| compound | system | functional | remark | O 1s BE shift (initial state only) vs. mean O BE of the defect-free film [eV] | initial-state ΔBE(O 1s) vs. the same atom without the defect [eV] |
|---|---|---|---|---|---|
| a-In–Ga–Zn–O with cation ratio In:Ga:Zn = 10:1:1 | O atom (bonded to 4 In; 3.72 Å from the defect) at interstitial H (charge -1; as a hydroxyl; nearest metals In at 2.4 Å, In at 2.7 Å, In at 2.8 Å, Ga at 2.9 Å and In at 3.4 Å) | r2SCAN | not checked against measurements; a learned potential made the glass; the structure isn't a minimum in HSE06; it may ionize in a larger cell; metals trap two of the electrons, and in HSE06 such forms are almost never as stable as charge +1; includes a lasting rearrangement of the glass; without the cell's charged background, about 0.2 eV higher per unit of positive charge; with the core hole its sign may differ | 0.37 | 0.03 |
| amorphous In-Ga-Zn oxide (In:Ga:Zn = 1:3:2) | O atom (bonded to 1 In, 2 Ga and 1 Zn; 3.58 Å from the defect) at interstitial H (charge +1; as a hydroxyl; nearest metals Zn at 2.3 Å, Ga at 2.3 Å, Zn at 2.8 Å, Ga at 2.9 Å and Ga at 3.0 Å) | r2SCAN | not checked against measurements; a learned potential made the glass; includes a lasting rearrangement of the glass; without the cell's charged background, about 0.2 eV higher per unit of positive charge; with the core hole its sign may differ | 0.09 | -0.06 |
| amorphous In-Zn oxide (In:Zn = 2:1) | O atom (bonded to 4 In; 3.28 Å from the defect) at an O vacancy (charge +2; the missing O was bonded to 4 In; nearest metals In at 2.1 Å, In at 2.3 Å, In at 2.5 Å, In at 2.6 Å and In at 3.3 Å) | r2SCAN | not checked against measurements; a learned potential made the glass; without the cell's charged background, about 0.2 eV higher per unit of positive charge; with the core hole its sign may differ | 0.07 | 0.14 |
| amorphous In-Zn oxide (In:Zn = 1:5) | O atom (bonded to 1 In and 3 Zn; 2.85 Å from the defect) at an O vacancy holding two H (charge 0; as two H on metals; the missing O was bonded to 2 In and 2 Zn; nearest metals Zn at 2.1 Å, Zn at 2.1 Å, In at 2.2 Å, In at 2.8 Å and Zn at 3.2 Å) | r2SCAN | not checked against measurements; a learned potential made the glass; with the core hole its sign may differ | -0.04 | -0.06 |
| amorphous In-Ga-O with In:Ga = 1:2 | O atom (bonded to 2 Ga; 2.08 Å from the defect) at interstitial H (charge -1; as a hydroxyl; nearest metals Ga at 2.5 Å, In at 2.7 Å, Ga at 3.1 Å, In at 3.2 Å and Ga at 3.2 Å) | r2SCAN | not checked against measurements; a learned potential made the glass; the structure isn't a minimum in HSE06; metals trap two of the electrons, and in HSE06 such forms are almost never as stable as charge +1; includes a lasting rearrangement of the glass; without the cell's charged background, about 0.2 eV higher per unit of positive charge; with the core hole its sign may differ | -0.64 | 0.33 |
| amorphous Ga2O3 | O atom (bonded to 3 Ga; 2.31 Å from the defect) at an O vacancy (charge +2; the missing O was bonded to 3 Ga; nearest metals Ga at 2.3 Å, Ga at 2.3 Å, Ga at 2.5 Å, Ga at 3.1 Å and Ga at 3.1 Å) | r2SCAN | not checked against measurements; a learned potential made the glass; without the cell's charged background, about 0.2 eV higher per unit of positive charge; with the core hole its sign may differ | 0.30 | 1.03 |
| amorphous In-Ga-Zn oxide (In:Ga:Zn = 1:4:1) | O atom (bonded to 2 Ga and 1 Zn; 3.31 Å from the defect) at an O vacancy holding two H (charge +2; as one H on metal and a hydroxyl; the missing O was bonded to 2 Ga and 1 Zn; nearest metals Ga at 1.9 Å, Ga at 2.2 Å, Zn at 2.6 Å, Ga at 3.0 Å and Ga at 3.6 Å) | r2SCAN | not checked against measurements; a learned potential made the glass; without the cell's charged background, about 0.2 eV higher per unit of positive charge; with the core hole its sign may differ | 0.56 | 0.07 |
| amorphous In-Zn-O with In:Zn = 5:1 | O atom (bonded to 4 In; 3.36 Å from the defect) at interstitial H (charge -1; as a hydroxyl; nearest metals In at 2.5 Å, In at 2.5 Å, In at 2.6 Å, In at 2.9 Å and In at 2.9 Å) | r2SCAN | not checked against measurements; a learned potential made the glass; the structure isn't a minimum in HSE06; it may ionize in a larger cell; metals trap two of the electrons, and in HSE06 such forms are almost never as stable as charge +1; includes a lasting rearrangement of the glass; without the cell's charged background, about 0.2 eV higher per unit of positive charge; with the core hole its sign may differ | 0.28 | 0.19 |
| amorphous Ga-Zn oxide (Ga:Zn = 1:1) | O atom (bonded to 2 Ga and 2 Zn; to 2 Ga and 1 Zn without the defect; 3.15 Å from the defect) at an O vacancy holding two H (charge +2; as one H on metal and a hydroxyl; the missing O was bonded to 2 Ga and 1 Zn; nearest metals Ga at 1.9 Å, Ga at 1.9 Å, Ga at 3.5 Å, Zn at 3.8 Å and Ga at 3.8 Å) | r2SCAN | not checked against measurements; a learned potential made the glass; includes a lasting rearrangement of the glass; without the cell's charged background, about 0.2 eV higher per unit of positive charge; with the core hole its sign may differ | 1.06 | 0.88 |
| amorphous In-Zn-O with In:Zn = 1:3 | O atom (bonded to 2 In and 2 Zn; 3.83 Å from the defect) at an O vacancy holding two H (charge +2; as one H on metal and a hydroxyl; the missing O was bonded to 3 In and 1 Zn; nearest metals Zn at 1.7 Å, In at 2.0 Å, In at 2.6 Å, In at 3.0 Å and In at 3.6 Å) | r2SCAN | not checked against measurements; a learned potential made the glass; without the cell's charged background, about 0.2 eV higher per unit of positive charge; with the core hole its sign may differ | 0.33 | 0.15 |
| amorphous Ga-Zn oxide (Ga:Zn = 2:1) | O atom (bonded to 3 Ga and 1 Zn; 2.94 Å from the defect) at interstitial H (charge -1; as H on metal; nearest metals Ga at 1.5 Å, Zn at 2.4 Å, Ga at 2.5 Å, Ga at 2.9 Å and Ga at 3.3 Å) | r2SCAN | not checked against measurements; a learned potential made the glass; usually not the lowest form at this charge; without the cell's charged background, about 0.2 eV higher per unit of positive charge; with the core hole its sign may differ | -0.15 | 0.07 |
| a-In–Ga–Zn–O with cation ratio In:Ga:Zn = 1:3:6 | O atom (bonded to 1 Ga and 3 Zn; 2.76 Å from the defect) at an O vacancy holding two H (charge 0; as two H on metals; the missing O was bonded to 1 Ga and 3 Zn; nearest metals Ga at 1.6 Å, Zn at 2.1 Å, Zn at 2.2 Å, Zn at 2.7 Å and Zn at 3.4 Å) | r2SCAN | not checked against measurements; a learned potential made the glass; with the core hole its sign may differ | 0.55 | 0.25 |